the reaction Al(N(CH3)2)2(MeCp)* → Al(N(CH3)2)(MeCp)* + N(CH3)2* on Al/Sc-terminated Al3Sc(111) / rev-vdW-DF2 (remark: this method puts whole depositions too far uphill) / reaction energy at infinite separation of the adsorbed species -0.17 eV
pristine W(110), reaction [C4H3N]H* + MoCl5 → [C4H3N]MoCl4* + HCl at a full inhibitor layer of pyrrole (bound by pyrrole → C4H4N* + ½ H2; 4.7 per nm²), surface cell area 1.48 nm² / optB88-vdW//r2SCAN+rVV10 (remark: not checked against measurements; the separated products may be too high) / ΔE, separated reactants → separated products -0.62 eV
the reaction SiH3Br* → SiH2Br* + H* on Si-terminated Mo3Si(110) / r2SCAN+rVV10//rev-vdW-DF2 (remark: not checked against measurements) / reaction energy at infinite separation of the adsorbed species 0.28 eV
Cu(111) surface step from CuO(acac)* to Cu(acac)* + O*, acac: acetylacetonate / RPBE//rev-vdW-DF2 (remark: this method puts whole depositions too far uphill) / reaction energy at infinite separation of the adsorbed species -0.30 eV
SiHCl* ⟶ SiH* + Cl* at the Si-terminated (011) facet of RhSi (MnP structure type, lattice constants b < a < c) / optB88-vdW//rev-vdW-DF2 (remark: not checked against measurements) / reaction energy at infinite separation of the adsorbed species -0.04 eV
elementary step Al(CH3)2Cl* + * → Al(CH3)2* + Cl* on Mo(110) / rev-vdW-DF2 (remark: this method puts whole depositions too far uphill) / reaction energy at infinite separation of the adsorbed species -0.43 eV
CCHCH2CCCH2CH2CO* + O* -> CCHCHCCCH2CH2CO* + OH* on Ir (211) / RPBE//rev-vdW-DF2 (remark: not checked against measurements) / reaction energy at infinite separation of the adsorbed species -0.35 eV
the reaction CH2CCC* → CH2C* + C2* on Ni/Si-terminated NiSi(111) precovered with 13.0 Si per nm², 1.16 nm² cell / optB88-vdW//rev-vdW-DF2 (remark: not checked against measurements; the surface itself rearranges) / reaction energy at infinite separation of the adsorbed species 0.19 eV
the reaction Pt(cyclo[C(CH2)CHCHCHCH])* → Pt* + cyclo[C(CH2)CHCHCHCH]* on Si-terminated PtSi(011) (axes b < a < c) / rev-vdW-DF2 (remark: this method puts whole depositions too far uphill) / reaction energy at infinite separation of the adsorbed species 0.49 eV
reaction Rh(CH3C(O)CHC(CH2)O)(cod)* → Rh(cod)* + CH3C(O)CHC(CH2)O* on Rh(111), cod: 1,5-cyclooctadiene / rev-vdW-DF2 (remark: this method puts whole depositions too far uphill) / reaction energy at infinite separation of the adsorbed species 0.01 eV
surface decomposition of CH3C(CH)OH* to CH3C(CH)O* + H* on the Al termination of RuAl(100) / rev-vdW-DF2 (remark: not checked against measurements) / reaction energy at infinite separation of the adsorbed species -0.93 eV
OH-terminated amorphous HfO2 (6.7 OH nm⁻²), reaction [I]* + Hf(NMe2)4 → NMe2* + [I]Hf(NMe2)3 (Hf(NMe2)4 = tetrakis(dimethylamido)hafnium) at a full inhibitor layer of iodoethane (bound by EtI → C2H5* + I*; 1.7 per nm²), less one molecule per cell,, surface cell area 1.19 nm² / optB88-vdW//r2SCAN+rVV10 (remark: not checked against measurements; one patch of a glass that a learned potential made; other bonds change too; the separated products may be too high) / ΔE, separated reactants → separated products -0.72 eV
loss of one Cl atom from adsorbed Al(C2H5)2Cl to the Al/Ir-terminated IrAl(110) surface, leaving Al(C2H5)2* and Cl* / RPBE//rev-vdW-DF2 (remark: this method puts whole depositions too far uphill) / reaction energy at infinite separation of the adsorbed species 0.23 eV
surface step AlH(CH3)2I* + TiI3* → Ti(CH3)I3* + AlH(CH3)I* on the aluminum-terminated (110) face of Al3Ti / rev-vdW-DF2 (remark: this method puts whole depositions too far uphill; a bond is so stretched that an adsorbate may be little more than its pieces) / reaction energy at infinite separation of the adsorbed species -0.11 eV
splitting of surface-bound MoO(NH)(OH)Cl2 into surface-bound Mo(NH)(OH)Cl2 and one oxygen adatom on the (001) face of beta-Mo2N terminated by molybdenum and nitrogen / optB88-vdW//rev-vdW-DF2 (remark: this method puts whole depositions too far uphill; the program warned about an electronic state) / reaction energy at infinite separation of the adsorbed species -0.17 eV
the reaction Ru(CH2CHCHCH)(PhEt)* → Ru(PhEt)* + CH2CHCHCH* on Ru(0001), PhEt: ethylbenzene / optB88-vdW//rev-vdW-DF2 (remark: this method puts whole depositions too far uphill) / reaction energy at infinite separation of the adsorbed species -0.27 eV
OH-terminated amorphous Al2O3 (7.2 OH nm⁻²), reaction PH2(tBu) → PH(tBu)* + H* (PH2(tBu) = (tert-butyl)phosphine), surface cell area 1.11 nm² / rev-vdW-DF2//r2SCAN+rVV10 (remark: not checked against measurements; one patch of a glass that a learned potential made; the slab has a lower form) / ΔE, separated reactants → adsorbed products 1.19 eV
the reaction Ni(tmeda)Cl2* + AlCl2* → Ni(tmeda)Cl* + AlCl3* on Al/Ni-terminated NiAl(110), tmeda: tetramethylethylenediamine / RPBE//rev-vdW-DF2 (remark: this method puts whole depositions too far uphill) / reaction energy at infinite separation of the adsorbed species -0.91 eV
loss of one H atom from adsorbed CH3N(CH2)CH3 to the Al/Rh-terminated RhAl(110) surface, leaving CH3N(CH2)CH2* and H* / RPBE//rev-vdW-DF2 (remark: not checked against measurements) / reaction energy at infinite separation of the adsorbed species 0.12 eV
TiN(111), with a full layer of O in the places of the next N, and H on one O in three, reaction O-H* + MoCl5 → O-MoCl4* + HCl, 0.93 nm² cell / optB88-vdW//r2SCAN+rVV10 (remark: not checked against measurements) / ΔE, separated reactants → adsorbed products -1.06 eV / ΔE, separated reactants → separated products -0.94 eV / E_des of the gaseous product 0.13 eV
CoSi2(111) (bare, Si-Co-Si termination), reaction Hf(NMe2)4 → Hf(NMe2)3* + NMe2* (Hf(NMe2)4 = tetrakis(dimethylamido)hafnium), surface cell area 1.10 nm² / r2SCAN+rVV10 (remark: not checked against measurements) / ΔE, separated reactants → adsorbed products -3.67 eV
the reaction CHNH2* → NH2* + CH* on Co(0001) / rev-vdW-DF2 (remark: not checked against measurements) / reaction energy at infinite separation of the adsorbed species -0.50 eV
OH-terminated amorphous SiO2 (4.1 OH nm⁻²), reaction O-H* + Ru(EtCp)2 → O-Ru(EtCp)* + EtCpH (Ru(EtCp)2 = bis(ethylcyclopentadienyl)ruthenium) at a full inhibitor layer of butanoic acid (bound by nPrCOOH + OH* → C4H7O2* + H2O; 3.4 per nm²), surface cell area 1.45 nm² / optB88-vdW//r2SCAN+rVV10 (remark: not checked against measurements; one patch of a glass that a learned potential made; the slab has a lower form) / ΔE, separated reactants → adsorbed products 1.33 eV / ΔE, separated reactants → separated products 1.88 eV
the reaction CH3C(CH2)C(CH2)CH2* → CH2C(CH2)C(CH2)CH2* + H* on Ru/Si-terminated CsCl-type RuSi(110) / optB88-vdW//rev-vdW-DF2 (remark: not checked against measurements) / reaction energy at infinite separation of the adsorbed species 0.54 eV
amorphous SiBCN with 8 at.% H (Si28B24N54C8H10 model), reaction Si-N + HF → Si-F + H-N of one molecule with one Si-N bond, one site chosen for a low TS energy: bond length 1.8 Å, Si under attack bound to 3 N and 1 C, departing N bound to 3 Si at 100° and 107° from the bond / r2SCAN on r2SCAN+rVV10 geometries (remark: the same calculation in r2SCAN+rVV10 missed its lab check on reaction energies; the glass is a bond-switching model; this glass's gap and easiest reactions may be those of defects; the attacked bond doesn't fully break) / overall reaction energy from the free gas molecule and guest-free glass to the product (negative if downhill) -0.84 eV
amorphous InGaZnO4 with 6.9 OH per nm², reaction O-H* + AlMe2(OiPr) → O-AlMe(OiPr)* + CH4 (first ligand exchange), 1.16 nm² cell / HSE06-D3(BJ)//r2SCAN+rVV10 (remark: not checked against measurements; one patch of a glass that a learned potential made) / E(separated products) − E(separated reactants) -3.64 eV / pre-desorption reaction energy E_rxn (vs. separated reactants) -3.81 eV / E_des of the gas-phase product 0.17 eV
reaction TaCl* → Ta* + Cl* on N-terminated ε-TaN(10-11) / r2SCAN+rVV10//rev-vdW-DF2 (remark: this method puts whole depositions too far uphill) / reaction energy at infinite separation of the adsorbed species 0.55 eV
loss of the acetylacetonate ligand from Al(CH3CH(CH2)CH3)(acac)* to give Al(CH3CH(CH2)CH3)* and acac* on Al/Co-terminated CoAl(110), acac: acetylacetonate / optB88-vdW//rev-vdW-DF2 (remark: this method puts whole depositions too far uphill; the program warned about an electronic state) / reaction energy at infinite separation of the adsorbed species 0.69 eV
glassy Hf2Si2O5N2, reaction Hf-N + HF → Hf-F + H-N of one molecule with one Hf-N bond, at one 2.12 Å bond picked for a low product, with the attacked Hf bonded to 3 N and 3 O, and the leaving N to 2 Si and 1 Hf at angles of 121° and 123° to the bond / PBE0-D3(BJ) on r2SCAN+rVV10 geometries (remark: the same calculation in r2SCAN+rVV10 missed its lab check on reaction energies; a learned potential made the glass; other bonds change too; the search is unsure in glasses with a metal; the molecule splits at another bond first; the attacked bond doesn't fully break) / overall reaction energy from the free gas molecule and guest-free glass to the product (negative if downhill) -1.95 eV
dissociation of SiH2N(C(CH3)(NCH(CH3)2))(CH(CH3)2)* into SiHN(C(CH3)(NCH(CH3)2))(CH(CH3)2)* and H* on Co/Si-terminated CoSi(100) / r2SCAN+rVV10//rev-vdW-DF2 (remark: not checked against measurements; the slab's lower magnetic state isn't used) / reaction energy at infinite separation of the adsorbed species 0.07 eV
SiH3OCH(CH2N(CH3)2)(CH3)* → dmap* + SiH3* on Ni(111), dmap: 1-dimethylamino-2-propoxide / r2SCAN+rVV10//rev-vdW-DF2 (remark: not checked against measurements) / reaction energy at infinite separation of the adsorbed species -2.23 eV
elementary step *SiH3Cl → *SiH2Cl + *H on tetragonal-phase MoSi2(110) with mixed Mo/Si termination / RPBE//rev-vdW-DF2 (remark: not checked against measurements) / reaction energy at infinite separation of the adsorbed species 0.02 eV